Relaxed structures from a DFT study of these cases:
- bis(ethylcyclopentadienyl)ruthenium adsorbed on a full inhibitor layer of butanethiol (bound by BuSH + OH* → C4H9S* + H2O; 4.1 per nm²) on amorphous MoO3 with 4.1 OH per nm² (a model of molybdenum's native oxide)
- the reaction Ru(EtCp)2 → C14H17Ru* + H* (by C-H scission; Ru(EtCp)2 = bis(ethylcyclopentadienyl)ruthenium) at a full inhibitor layer of butanethiol (bound by BuSH + OH* → C4H9S* + H2O; 4.1 per nm²) on amorphous MoO3 with 4.1 OH per nm² (a model of molybdenum's native oxide)
- bis(ethylcyclopentadienyl)ruthenium adsorbed on a full inhibitor layer of butanethiol (bound by BuSH + OH* → C4H9S* + H2O; 4.1 per nm²), less one molecule per cell, on amorphous MoO3 with 4.1 OH per nm² (a model of molybdenum's native oxide)
- the reaction O-H* + Ru(EtCp)2 → O-Ru(EtCp)* + EtCpH (Ru(EtCp)2 = bis(ethylcyclopentadienyl)ruthenium) at a full inhibitor layer of butanethiol (bound by BuSH + OH* → C4H9S* + H2O; 4.1 per nm²), less one molecule per cell, on amorphous MoO3 with 4.1 OH per nm² (a model of molybdenum's native oxide)
- the reaction Ru(EtCp)2 → C14H17Ru* + H* (by C-H scission, and then H2O leaves to the gas; Ru(EtCp)2 = bis(ethylcyclopentadienyl)ruthenium) at a full inhibitor layer of butanethiol (bound by BuSH + OH* → C4H9S* + H2O; 4.1 per nm²), less one molecule per cell, on amorphous MoO3 with 4.1 OH per nm² (a model of molybdenum's native oxide)

They can include metastable forms and reference structures, such as a clean host or a free molecule. Learned potentials proposed many of the starting structures, and made any amorphous part.

A slab (C38H72Mo24O69RuS6), relaxed in r2SCAN+rVV10 with the first 43 atoms held:
210
Lattice="13 0 0 -6.5 11.2583 0 0 0 32.5" pbc="T T F"
O -2.151 4.494 6
O -0.95 9.185 7.229
O 8.567 1.091 7.396
Mo -2.117 4.834 7.626
O -1.539 6.527 7.747
O 6.435 5.624 7.984
O 9.152 5.327 8.115
O -0.499 4.087 8.322
O 10.257 3.019 8.43
O 5.813 8.746 8.506
O 2.169 2.164 8.592
O 3.189 4.625 8.637
Mo -1.074 8.255 8.609
O 0.763 7.199 8.722
Mo 8.963 1.84 8.828
O 2.924 8.847 8.979
O 7.749 3.328 9.081
Mo 7.602 5.463 9.164
O -2.623 8.65 9.317
O 4.824 2.537 9.488
Mo 2.947 3.269 9.6
O 0.022 9.267 9.84
O 9.829 0.616 9.915
O -0.38 1.605 9.937
O 7.693 7.056 9.885
Mo 1.635 8.255 9.87
Mo -0.291 3.282 9.985
O -5.095 9.765 10.029
O 7.378 1.193 10.089
Mo 6.277 8.704 10.109
O -2.503 11.09 10.23
Mo 6.331 2.698 10.397
O 1.331 3.843 10.587
O 6.424 4.612 10.554
O -1.199 6.78 10.633
O 5.244 7.024 10.683
O 5.21 9.742 10.908
Mo -3.538 9.984 10.949
O 9.081 5.018 10.977
O -1.529 3.874 11.064
O 2.178 7.141 11.236
O 3.85 4.557 11.278
O 2.118 9.838 11.312
O 3.038 2.068 11.514
Mo 9.005 0.252 11.624
O 9.061 2.464 11.738
Mo 4.89 5.774 11.892
O -2.719 8.586 11.94
O 5.965 2.457 12.056
Mo 9.662 4.059 12.302
Mo -1.512 7.237 12.254
O 7.318 8.288 12.383
O -4.081 10.873 12.373
O 10.296 0.21 12.688
O 7.489 0.499 12.802
O 0.141 7.75 12.756
O 0.763 1.866 12.911
O 6.14 5.139 13.049
O -2.129 5.75 12.958
O 3.921 6.674 13.096
Mo 2.692 1.623 13.157
Mo 1.963 7.151 13.225
O 11.097 3.093 13.513
O 4.544 0.822 13.644
O 8.605 4.438 13.638
Mo 6.274 1.218 13.954
O 3.088 3.017 14.012
O 1.501 5.755 14.054
Mo 7.145 8.436 14.098
Mo -0.534 2.188 14.185
O 2.219 8.413 14.322
O -1.915 8.118 14.367
O 5.644 9.355 14.399
O 6.602 2.901 14.598
O 6.983 6.794 14.806
O 1.938 0.619 14.928
Mo 6.679 4.813 14.892
O -4.43 9.114 14.911
O 11.901 0.718 15.021
O 6.638 0.33 15.339
O 0.212 3.155 15.342
O 3.07 10.817 15.493
O 5.199 4.888 15.654
Mo 4.609 10.321 15.91
Mo -2.433 8.27 16.005
O 7.811 4.801 16.31
O -3.316 6.631 16.272
H 3.189 5.744 16.407
S -2.255 10.731 16.407
Mo -4.767 11.05 16.508
S 4.22 8.129 16.602
H 1.842 8.237 16.624
O 6.617 10.291 16.609
H 7.338 2.309 16.813
H 1.546 5.338 16.765
S 9.677 2.698 16.871
O -1.052 8.037 16.946
S -1.129 5.004 17.069
Mo 9.568 4.996 17.227
C 2.511 5.535 17.238
H 2.993 3.419 17.339
C 2.586 8.086 17.411
H 8.243 0.954 17.483
C 8.104 2.036 17.541
H 7.703 7.001 17.541
O 1.676 1.015 17.67
H -0.963 2.761 17.749
H 6.633 8.367 17.738
H 0.596 3.58 17.758
H -0.411 10.9 17.834
S -4.094 9.028 17.932
C 3.028 4.307 17.974
C -0.441 3.668 18.081
C 2.409 6.764 18.142
H 2.546 8.95 18.086
C -1.475 10.805 18.072
S 4.174 11.107 18.075
C 7.515 7.884 18.152
H 4.068 4.461 18.282
H 4.783 1.652 18.473
H 1.431 6.793 18.639
H -1.631 9.848 18.567
C 4.519 0.689 18.925
C 7.708 2.478 18.937
H 2.447 4.097 18.879
O 9.206 5.126 18.864
H 3.157 6.698 18.941
H 3.429 0.667 18.968
H 7.519 3.553 18.951
H 5.17 9.175 18.971
H 6.746 2.006 19.146
H 6.266 10.557 19.102
H 6.465 5.571 19.203
H 5.289 6.861 19.227
C 5.233 10.235 19.252
C -0.55 3.82 19.584
C 7.305 7.505 19.609
C 6.18 6.483 19.74
H -0.509 1.692 19.812
H 9.675 2.542 19.795
H -1.596 3.974 19.872
H -0.001 4.706 19.92
C 8.694 2.119 20.038
H 1.054 2.442 19.998
H 8.226 7.088 20.026
H 8.83 1.033 20.062
H 0.108 8.817 20.069
H -2.447 7.967 20.221
H 7.069 8.4 20.195
C -0.005 2.56 20.253
H 2.677 10.065 20.292
H 6.142 0.519 20.361
C 5.047 0.583 20.352
C -0.266 8.044 20.725
C 4.759 10.446 20.684
H 4.945 2.707 20.783
C -1.619 7.593 20.808
H 3.568 8.665 20.849
H -1.8 10.897 20.781
H 11.164 0.258 20.895
C 3.445 9.744 21.005
H 3.486 1.816 21.208
C 4.579 1.762 21.195
C 5.847 6.158 21.188
H 5.049 5.415 21.258
C 8.236 2.616 21.402
H 8.038 3.691 21.375
H 9.922 5.001 21.351
H 5.543 10.071 21.354
C 0.51 7.274 21.642
H 7.314 2.121 21.716
H 6.72 5.762 21.714
H 5.518 7.053 21.724
C -0.192 2.555 21.762
C -1.691 6.542 21.78
H 1.573 7.361 21.808
H -1.252 2.64 22.022
C -2.906 5.746 22.136
H 9.22 6.405 22.113
H 0.187 1.634 22.21
H 4.923 1.692 22.228
H 8.991 2.437 22.17
H 0.331 3.394 22.225
H -4.361 8.672 22.196
C -0.366 6.352 22.292
C 2.973 10.025 22.424
H 2.02 9.536 22.634
H 2.839 11.1 22.578
H -2.682 10.791 22.733
Ru -1.014 8.37 22.762
H -0.078 5.636 23.046
C -4.81 9.008 23.133
H -4.948 10.09 23.066
H -0.03 11.109 23.112
H 7.202 8.553 23.223
H 3.706 9.678 23.158
C -2.058 10.192 23.376
H -2.042 4.28 23.488
C -2.815 5.051 23.489
C -0.656 10.365 23.581
H 9.239 4.57 23.744
C -2.512 9.103 24.184
H -2.566 5.766 24.276
C -3.927 8.634 24.318
H -3.933 7.549 24.457
C -0.23 9.382 24.526
C -1.371 8.605 24.894
H 0.774 9.254 24.901
H -4.355 9.057 25.236
H -1.379 7.787 25.599

A slab (C38H72Mo24O69RuS6), relaxed in r2SCAN+rVV10 with the first 43 atoms held:
210
Lattice="13 0 0 -6.5 11.2583 0 0 0 32.5" pbc="T T F"
O -2.151 4.494 6
O -0.95 9.185 7.229
O 8.567 1.091 7.396
Mo -2.117 4.834 7.626
O -1.539 6.527 7.747
O 6.435 5.624 7.984
O 9.152 5.327 8.115
O -0.499 4.087 8.322
O 10.257 3.019 8.43
O 5.813 8.746 8.506
O 2.169 2.164 8.592
O 3.189 4.625 8.637
Mo -1.074 8.255 8.609
O 0.763 7.199 8.722
Mo 8.963 1.84 8.828
O 2.924 8.847 8.979
O 7.749 3.328 9.081
Mo 7.602 5.463 9.164
O -2.623 8.65 9.317
O 4.824 2.537 9.488
Mo 2.947 3.269 9.6
O 0.022 9.267 9.84
O 9.829 0.616 9.915
O -0.38 1.605 9.937
O 7.693 7.056 9.885
Mo 1.635 8.255 9.87
Mo -0.291 3.282 9.985
O -5.095 9.765 10.029
O 7.378 1.193 10.089
Mo 6.277 8.704 10.109
O -2.503 11.09 10.23
Mo 6.331 2.698 10.397
O 1.331 3.843 10.587
O 6.424 4.612 10.554
O -1.199 6.78 10.633
O 5.244 7.024 10.683
O 5.21 9.742 10.908
Mo -3.538 9.984 10.949
O 9.081 5.018 10.977
O -1.529 3.874 11.064
O 2.178 7.141 11.236
O 3.85 4.557 11.278
O 2.118 9.838 11.312
O 3.04 2.068 11.514
Mo 9.006 0.252 11.624
O 9.061 2.464 11.738
Mo 4.89 5.774 11.892
O -2.716 8.589 11.943
O 5.964 2.456 12.056
Mo 9.661 4.058 12.302
Mo -1.511 7.238 12.254
O 7.324 8.286 12.382
O -4.083 10.875 12.371
O 10.297 0.21 12.687
O 7.49 0.5 12.802
O 0.142 7.75 12.756
O 0.769 1.877 12.916
O 6.138 5.137 13.049
O -2.132 5.756 12.96
O 3.923 6.678 13.094
Mo 2.696 1.624 13.159
Mo 1.97 7.172 13.226
O 11.098 3.098 13.512
O 4.543 0.816 13.643
O 8.602 4.436 13.636
Mo 6.273 1.215 13.954
O 3.098 3.017 14.012
O 1.515 5.796 14.095
Mo 7.149 8.435 14.096
Mo -0.53 2.199 14.187
O 2.233 8.46 14.289
O -1.903 8.131 14.375
O 5.647 9.354 14.39
O 6.599 2.898 14.597
O 6.983 6.794 14.805
O 1.945 0.619 14.93
Mo 6.678 4.812 14.891
O -4.426 9.113 14.909
O 11.915 0.721 15.012
O 6.638 0.325 15.337
O 0.208 3.165 15.351
O 3.079 10.839 15.475
O 5.201 4.887 15.66
Mo 4.612 10.324 15.896
Mo -2.428 8.28 16.011
O 7.816 4.8 16.303
O -3.307 6.635 16.269
S -2.256 10.739 16.43
H 3.215 5.732 16.481
Mo -4.77 11.05 16.509
S 4.203 8.138 16.591
H 1.824 8.218 16.585
O 6.618 10.284 16.6
H 7.372 2.289 16.754
S 9.705 2.708 16.836
H 1.562 5.339 16.809
O -1.05 8.048 16.958
S -1.118 5.02 17.095
Mo 9.576 4.999 17.218
C 2.516 5.55 17.3
H 8.286 0.946 17.431
C 2.56 8.105 17.385
C 8.134 2.026 17.488
H 2.986 3.437 17.484
H 7.696 6.999 17.524
O 1.661 1.017 17.669
H 6.624 8.364 17.724
H -0.966 2.775 17.773
H 0.598 3.585 17.784
S -4.104 9.025 17.932
H -0.423 10.896 17.875
H 2.501 8.991 18.028
C -0.438 3.678 18.107
C 3.013 4.346 18.089
C 7.504 7.879 18.139
C -1.491 10.814 18.103
S 4.188 11.121 18.057
C 2.391 6.807 18.16
H 4.77 1.668 18.446
H 4.047 4.506 18.413
H 1.407 6.843 18.647
H -1.661 9.864 18.607
C 4.506 0.72 18.928
C 7.718 2.464 18.879
H 7.491 3.533 18.883
O 9.197 5.113 18.852
H 3.416 0.701 18.971
H 2.413 4.171 18.989
H 3.132 6.778 18.969
H 5.119 9.159 18.96
H 6.771 1.96 19.085
H 6.241 10.516 19.134
H 6.47 5.548 19.201
H 5.284 6.829 19.185
C 5.198 10.215 19.251
C -0.545 3.829 19.611
C 7.289 7.494 19.593
H 9.683 2.58 19.732
C 6.169 6.466 19.719
H -0.535 1.702 19.851
H -1.588 3.992 19.903
H 0.012 4.71 19.948
H 8.863 1.066 20.038
C 8.71 2.149 19.988
H 1.043 2.426 19.999
H 8.211 7.084 20.013
H 7.044 8.386 20.18
H 2.611 10.142 20.158
C -0.007 2.563 20.276
H -2.421 8.142 20.306
H 0.155 8.948 20.277
H 6.121 0.56 20.377
C 5.031 0.676 20.36
H 5.064 2.824 20.645
C 4.68 10.431 20.667
H 3.393 8.713 20.797
H 11.137 0.244 20.891
C -1.617 7.721 20.894
C -0.253 8.144 20.872
C 3.316 9.8 20.924
H -1.862 11.04 20.856
C 4.623 1.939 21.111
H 3.537 2.067 21.087
H 5.01 5.425 21.236
C 5.814 6.162 21.167
C 8.248 2.672 21.34
H 8.017 3.739 21.281
H 9.853 5.12 21.291
H 5.412 10.002 21.362
H -3.997 9.236 21.592
H 7.347 2.158 21.68
H 6.677 5.768 21.71
H 5.484 7.067 21.686
C -0.159 2.57 21.789
C -1.74 6.617 21.801
C 0.482 7.297 21.758
H 9.161 6.54 22.037
H 1.541 7.352 21.96
H 9.016 2.541 22.105
H -1.209 2.683 22.076
C -2.991 5.851 22.092
H -5.353 10.268 22.076
H 0.209 1.641 22.233
H 4.935 1.922 22.157
H 0.397 3.397 22.236
C -0.432 6.359 22.328
C 2.771 10.14 22.303
C -4.494 9.7 22.445
H 2.693 11.223 22.428
H 3.305 0.152 22.525
H 1.779 9.712 22.458
Ru -1.038 8.359 22.908
H -0.183 5.596 23.048
H -4.872 8.9 23.086
H 3.43 9.764 23.091
C -3.528 10.614 23.19
H -0.624 11.256 23.185
C 10.012 5.143 23.44
H -2.222 4.366 23.481
H 9.05 4.665 23.63
C -0.974 10.39 23.727
C -2.33 9.926 23.767
H -4.06 11.112 24.011
H -2.786 5.851 24.247
C -0.171 9.527 24.533
C -2.348 8.761 24.6
H 0.89 9.621 24.706
H -3.224 8.177 24.842
C -1.023 8.517 25.074
H -0.718 7.71 25.723

A slab (C38H72Mo24O69RuS6), relaxed in r2SCAN+rVV10 with the first 43 atoms held:
210
Lattice="13 0 0 -6.5 11.2583 0 0 0 32.5" pbc="T T F"
O -2.151 4.494 6
O -0.95 9.185 7.229
O 8.567 1.091 7.396
Mo -2.117 4.834 7.626
O -1.539 6.527 7.747
O 6.435 5.624 7.984
O 9.152 5.327 8.115
O -0.499 4.087 8.322
O 10.257 3.019 8.43
O 5.813 8.746 8.506
O 2.169 2.164 8.592
O 3.189 4.625 8.637
Mo -1.074 8.255 8.609
O 0.763 7.199 8.722
Mo 8.963 1.84 8.828
O 2.924 8.847 8.979
O 7.749 3.328 9.081
Mo 7.602 5.463 9.164
O -2.623 8.65 9.317
O 4.824 2.537 9.488
Mo 2.947 3.269 9.6
O 0.022 9.267 9.84
O 9.829 0.616 9.915
O -0.38 1.605 9.937
O 7.693 7.056 9.885
Mo 1.635 8.255 9.87
Mo -0.291 3.282 9.985
O -5.095 9.765 10.029
O 7.378 1.193 10.089
Mo 6.277 8.704 10.109
O -2.503 11.09 10.23
Mo 6.331 2.698 10.397
O 1.331 3.843 10.587
O 6.424 4.612 10.554
O -1.199 6.78 10.633
O 5.244 7.024 10.683
O 5.21 9.742 10.908
Mo -3.538 9.984 10.949
O 9.081 5.018 10.977
O -1.529 3.874 11.064
O 2.178 7.141 11.236
O 3.85 4.557 11.278
O 2.118 9.838 11.312
O 3.038 2.066 11.51
Mo 9.005 0.252 11.625
O 9.057 2.465 11.738
Mo 4.889 5.776 11.892
O -2.716 8.587 11.94
O 5.963 2.456 12.055
Mo 9.66 4.058 12.302
Mo -1.51 7.238 12.255
O 7.314 8.291 12.386
O -4.082 10.873 12.373
O 10.294 0.211 12.689
O 7.487 0.498 12.8
O 0.144 7.745 12.761
O 0.763 1.867 12.909
O 6.141 5.14 13.046
O -2.131 5.754 12.959
O 3.929 6.691 13.09
Mo 2.692 1.624 13.154
Mo 1.991 7.235 13.233
O 11.094 3.095 13.508
O 4.54 0.824 13.644
O 8.602 4.44 13.638
Mo 6.272 1.217 13.952
O 3.083 3.021 14.004
Mo 7.141 8.439 14.101
Mo -0.531 2.198 14.183
O 1.566 5.931 14.221
O 2.277 8.594 14.194
O -1.913 8.131 14.367
O 5.647 9.366 14.405
O 6.605 2.899 14.594
O 6.976 6.797 14.807
O 1.939 0.619 14.929
Mo 6.679 4.814 14.887
O -4.433 9.115 14.914
O 11.916 0.732 15.029
O 6.634 0.326 15.336
O 0.215 3.178 15.33
O 3.087 10.876 15.507
O 5.197 4.882 15.644
Mo 4.613 10.335 15.92
Mo -2.443 8.28 16.002
O 7.812 4.802 16.305
O -3.321 6.638 16.263
S -2.261 10.74 16.421
H 1.801 8.041 16.494
Mo -4.771 11.061 16.513
S 4.176 8.14 16.573
O 6.61 10.3 16.619
H 7.366 2.294 16.75
S 9.696 2.708 16.866
O -1.065 8.047 16.95
H 1.8 5.305 16.993
H 3.505 5.624 16.98
S -1.124 5.025 17.065
Mo 9.571 5.004 17.221
C 2.51 8.103 17.324
H 8.262 0.953 17.457
C 8.113 2.035 17.501
H 7.69 7.004 17.543
C 2.641 5.567 17.644
O 1.674 1.034 17.667
H -0.909 2.774 17.703
H 6.617 8.37 17.738
H 0.615 3.648 17.819
H 2.359 9.063 17.828
S -4.107 9.032 17.933
H -0.423 10.936 17.852
C -0.44 3.691 18.085
C -1.484 10.805 18.088
S 4.175 11.112 18.087
H 2.935 3.491 18.235
C 7.5 7.888 18.153
C 2.386 6.927 18.281
H 4.689 1.636 18.508
H -1.612 9.835 18.565
C 2.9 4.486 18.686
H 1.374 6.96 18.704
C 7.672 2.487 18.88
H 7.492 3.564 18.88
O 9.203 5.134 18.856
H 3.392 0.587 19.025
C 4.478 0.66 18.96
H 5.127 9.163 18.996
H 6.698 2.026 19.06
H 3.075 7.077 19.122
H 6.252 10.523 19.12
H 3.857 4.661 19.187
H 5.286 6.836 19.22
H 6.478 5.56 19.251
C 5.212 10.223 19.269
H 2.127 4.478 19.46
C -0.646 3.804 19.58
C 7.293 7.513 19.611
H -0.517 1.679 19.791
H 9.621 2.506 19.777
H -1.713 3.898 19.804
C 6.175 6.484 19.755
C 8.621 2.129 20.015
H -0.17 4.713 19.965
H 8.218 7.106 20.029
H 8.716 1.04 20.078
H 0.995 2.498 20.076
H 0.098 8.857 20.137
H 7.052 8.411 20.192
C -0.081 2.563 20.267
H -2.447 7.968 20.258
H 2.668 10.035 20.267
C 5.038 0.58 20.376
H 6.135 0.572 20.364
C 4.734 10.461 20.696
H 4.841 2.696 20.806
C -1.618 7.6 20.848
C -0.27 8.072 20.781
H -1.753 10.878 20.814
H 11.138 0.277 20.883
H 3.553 8.682 20.94
C 3.416 9.768 21.023
C 4.527 1.736 21.226
C 5.83 6.202 21.21
H 3.434 1.738 21.255
C 8.156 2.693 21.349
H 8.01 3.774 21.28
H 5.049 5.444 21.3
H 9.971 4.973 21.372
H 5.513 10.101 21.379
H 7.205 2.253 21.659
H 5.474 7.109 21.709
C 0.507 7.311 21.706
C -0.356 2.541 21.762
H 6.706 5.848 21.761
C -1.686 6.545 21.816
H 1.566 7.417 21.888
H -1.432 2.575 21.961
H 8.884 2.506 22.142
H 9.221 6.369 22.103
H 0.041 1.639 22.232
C -2.892 5.728 22.154
H -4.397 8.63 22.208
H 4.89 1.685 22.254
H 0.096 3.404 22.256
C -0.364 6.375 22.344
C 2.901 10.132 22.408
H 2.742 11.211 22.486
H 1.952 9.638 22.626
H -2.741 10.778 22.743
Ru -1.046 8.383 22.807
H -0.075 5.668 23.107
C -4.856 8.975 23.137
H -4.999 10.055 23.055
H 7.158 8.515 23.225
H 3.62 9.849 23.182
H -0.096 11.129 23.151
C -2.119 10.194 23.402
H -2.034 4.29 23.539
C -2.819 5.048 23.515
C -0.72 10.384 23.622
H 9.238 4.554 23.754
C -2.569 9.104 24.211
H -2.601 5.775 24.301
C -3.981 8.62 24.335
H -3.978 7.537 24.484
C -0.293 9.41 24.575
C -1.43 8.621 24.934
H 0.711 9.286 24.952
H -4.421 9.049 25.244
H -1.432 7.797 25.633

A slab (C24H54Mo24O69S6), relaxed in r2SCAN+rVV10 with the first 43 atoms held:
177
Lattice="13 0 0 -6.5 11.2583 0 0 0 30" pbc="T T F"
O -2.151 4.494 6
O -0.95 9.185 7.229
O 8.567 1.091 7.396
Mo -2.117 4.834 7.626
O -1.539 6.527 7.747
O 6.435 5.624 7.984
O 9.152 5.327 8.115
O -0.499 4.087 8.322
O 10.257 3.019 8.43
O 5.813 8.746 8.506
O 2.169 2.164 8.592
O 3.189 4.625 8.637
Mo -1.074 8.255 8.609
O 0.763 7.199 8.722
Mo 8.963 1.84 8.828
O 2.924 8.847 8.979
O 7.749 3.328 9.081
Mo 7.602 5.463 9.164
O -2.623 8.65 9.317
O 4.824 2.537 9.488
Mo 2.947 3.269 9.6
O 0.022 9.267 9.84
O 9.829 0.616 9.915
O -0.38 1.605 9.937
O 7.693 7.056 9.885
Mo 1.635 8.255 9.87
Mo -0.291 3.282 9.985
O -5.095 9.765 10.029
O 7.378 1.193 10.089
Mo 6.277 8.704 10.109
O -2.503 11.09 10.23
Mo 6.331 2.698 10.397
O 1.331 3.843 10.587
O 6.424 4.612 10.554
O -1.199 6.78 10.633
O 5.244 7.024 10.683
O 5.21 9.742 10.908
Mo -3.538 9.984 10.949
O 9.081 5.018 10.977
O -1.529 3.874 11.064
O 2.178 7.141 11.236
O 3.85 4.557 11.278
O 2.118 9.838 11.312
O 3.041 2.067 11.518
Mo 9.007 0.252 11.625
O 9.066 2.464 11.741
Mo 4.889 5.775 11.89
O -2.72 8.585 11.938
O 5.965 2.457 12.056
Mo 9.663 4.061 12.303
Mo -1.511 7.239 12.254
O 7.322 8.294 12.381
O -4.079 10.873 12.374
O 10.298 0.207 12.687
O 7.493 0.502 12.803
O 0.142 7.752 12.755
O 0.772 1.865 12.923
O 6.146 5.142 13.04
O -2.13 5.755 12.959
O 3.919 6.67 13.097
Mo 2.702 1.622 13.163
Mo 1.959 7.14 13.224
O 11.107 3.104 13.519
O 4.549 0.816 13.648
O 8.607 4.438 13.64
Mo 6.278 1.219 13.956
O 3.102 3.018 14.012
O 1.492 5.733 14.033
Mo 7.152 8.44 14.097
Mo -0.527 2.192 14.191
O 2.214 8.388 14.336
O -1.913 8.132 14.364
O 5.656 9.363 14.403
O 6.595 2.905 14.598
O 6.981 6.797 14.8
O 1.963 0.623 14.945
Mo 6.665 4.818 14.885
O -4.424 9.116 14.912
O 11.9 0.719 15.013
O 6.648 0.333 15.34
O 0.22 3.143 15.362
O 3.075 10.803 15.488
O 5.179 4.898 15.634
Mo 4.619 10.325 15.912
Mo -2.434 8.269 16.002
O -3.328 6.63 16.248
O 7.786 4.808 16.312
H 3.157 5.757 16.365
S -2.233 10.727 16.447
Mo -4.749 11.056 16.527
S 4.24 8.131 16.603
H 1.863 8.255 16.621
O 6.626 10.314 16.619
H 1.518 5.355 16.746
H 7.294 2.306 16.823
S 9.636 2.691 16.846
O -1.055 8.007 16.94
S -1.147 4.985 17.03
Mo 9.553 4.994 17.203
C 2.493 5.542 17.204
H 2.974 3.425 17.265
C 2.604 8.091 17.408
H 8.208 0.956 17.492
C 8.07 2.039 17.542
H 7.699 7.007 17.542
O 1.703 1.018 17.694
H 6.64 8.379 17.748
H -1.01 2.768 17.812
H 0.558 3.572 17.796
C 3.016 4.302 17.915
S -4.084 9.025 17.932
H -0.397 10.941 17.878
C -0.481 3.684 18.104
C 2.415 6.762 18.123
H 2.569 8.947 18.092
C -1.452 10.774 18.117
S 4.167 11.124 18.068
H 4.058 4.451 18.217
C 7.52 7.889 18.157
H 4.682 1.583 18.614
H 1.44 6.799 18.625
H -1.548 9.787 18.564
H 2.443 4.075 18.822
O 9.215 5.126 18.843
C 7.696 2.497 18.94
H 7.516 3.574 18.943
H 3.168 6.676 18.915
C 4.493 0.587 19.031
H 5.234 9.234 18.974
H 3.408 0.493 19.101
H 6.263 10.664 19.13
H 6.732 2.036 19.172
H 6.442 5.592 19.164
H 5.285 6.897 19.232
C 5.244 10.293 19.258
C -0.605 3.92 19.596
C 7.311 7.503 19.613
H 9.702 2.453 19.707
C 6.174 6.493 19.729
H -1.649 4.107 19.866
H -0.04 4.814 19.881
H -0.622 1.818 19.993
C 8.702 2.143 20.027
H 8.229 7.078 20.027
H 8.744 1.054 20.138
H 0.966 2.532 20.098
H 7.081 8.397 20.203
H 2.677 10.012 20.235
C 5.072 0.472 20.44
H 6.168 0.453 20.407
C -0.085 2.701 20.355
C 4.729 10.471 20.682
H 3.614 8.638 20.785
H 11.085 0.276 20.902
H 4.92 2.579 20.93
H -1.734 10.77 20.867
C 3.44 9.707 20.959
H 5.025 5.409 21.219
C 5.844 6.129 21.168
C 4.596 1.614 21.329
H 8.386 3.885 21.263
H 3.505 1.632 21.383
C 8.361 2.797 21.358
H 5.512 10.121 21.365
H 7.361 2.514 21.696
H 6.708 5.688 21.671
H 5.547 7.014 21.738
C -0.252 2.831 21.861
H 9.07 2.512 22.139
H -1.303 2.975 22.126
H 0.305 3.688 22.247
H 4.982 1.523 22.345
H 0.105 1.94 22.382
C 2.923 9.933 22.372
H 2.704 10.99 22.54
H 2.007 9.369 22.557
H 3.661 9.626 23.116
